Compound  Symmetry  Functional  Result  expt.
SrIrAl4Si2  P4/mmm  hybrid DFT (HSE06)  C33 177.4 GPa; C44 65.14 GPa; VRH Poisson's ratio 0.253; longitudinal acoustic velocity (polycrystalline average) 5.979 km/s; transverse wave speed cT in a polycrystalline solid 3.441 km/s; θD^el 430.8 K  -
Au3Sn  Pmmn, no. 59  hybrid DFT (HSE06)  N(E) within ~0.2 eV of EF 0.223 states/eV per atom  -
Mo2N  P-31m  DFT (PBEsol)  calculated band gap Eg 0.00 eV  Mo2N (phase not stated): band gap = 0 eV (a metal, no gap)
MoWTi2Si4  Pmm2, no. 25  SevenNet-l3i5 (machine-learned potential)  wavenumber of the lowest-lying optical phonon at the Brillouin zone centre (negative if imaginary) 71.94 cm⁻¹  -